Calculated properties

ZnNi$_{2}$O$_{3}$ [P$\bar{3}$m1, #164] was studied in r2SCAN meta-GGA, where its formation energy per atom equals -1.28 eV per atom.
Within r2SCAN meta-GGA, MgZrH$_{4}$ [P4/mmm, #123] is found to have a formation energy per atom of -0.41 eV per atom.
Ag2SiAs2 [I-42d] was studied in r2SCAN meta-GGA, where its formation energy per atom equals -0.01 eV per atom.
SrGaSn [P6$_{3}$/mmc, #194] was studied in r2SCAN meta-GGA, where its formation energy per atom equals -0.64 eV per atom.
Within HSE06 hybrid DFT, Mg$_{2}$Pt$_{3}$O$_{8}$ [P6$_{3}$mc, #186] is found to have a formation energy per atom of -1.21 eV per atom.
Within r2SCAN meta-GGA, ThSi$_{3}$O$_{8}$ [C2/m, #12] is found to have a formation energy per atom of -3.18 eV per atom.
Within r2SCAN meta-GGA, Ge$_{4}$SiO$_{4}$TeSe$_{5}$ [C2, #5] is found to have a formation energy per atom of -1.07 eV per atom.
Bi$_{8}$Zr$_{3}$Ti$_{5}$O$_{28}$ [P1, #1] was studied in HSE06 hybrid DFT, where its formation energy per atom equals -2.33 eV per atom.